Calculated properties

With ωB97X-D3(BJ), we obtain for gaseous Pt(NH2)(acac)⁺ (doublet, cation of: (acetylacetonato)(amido)platinum) a q_Hirshfeld(Pt) of 0.61 e, a net charge on the amido ligand from Hirshfeld population analysis of 0.18 e, a sum of Hirshfeld atomic charges over the acetylacetonate ligand of 0.21 e, a Hirshfeld spin density on Pt of 0.32, a Hirshfeld-integrated spin density on the amide (NH2) ligand of 0.64 and a Hirshfeld ρs(acac) of 0.04.